According to LAK on r2SCAN geometries, an In atom (bonded to 4 O; 3.74 Å from the defect) at an O vacancy holding one H (charge -1; as H on metal; the missing O was bonded to 1 Ga and 3 Zn; nearest metals Ga at 1.7 Å, Zn at 1.8 Å, Zn at 2.1 Å, Ga at 3.7 Å and In at 3.7 Å) in low-density a-InGaZnO4 (ρ = 4.75 g/cm³) (remark: such values missed their lab check, which had only other elements; a learned potential made the glass; it may ionize in a larger cell; metals trap two of the electrons, and in HSE06 such forms are almost never as stable as charge +1) has a ¹¹⁵In nuclear quadrupole coupling constant (C_Q) of -178 MHz.